DFT results

Formula; Case; Functional; Remark; Core-level Hf 4f7/2 binding energy (from the vacuum level of the adsorbate-free surface, calibrated to one measured line) [eV]
clean m-HfO₂(1̄11); "surface Hf atom (bonded to 6 O, and to F of the adsorbate; 1.3 Å below the adsorbate-free surface's top heavy atom; one of 2 alike) beside intact adsorbed WF6, surface coverage 0.76 nm⁻²"; HSE06 ΔSCF on r2SCAN+rVV10 geometries; "its lab check passed, but had no case like this; its calibration, in a metal, may not carry over; at best metastable, as a reacted form is lower; less sure for a transition metal in a compound"; 21.72